Simulation summary

Zr5H8 in I4/m by PBEsol => magnetic moment 0.00 μB per atom
BaDyCuTe3 in Cmcm by HSE06 (remark: 4f moments left out) => magnetic moment 0.00 μB per atom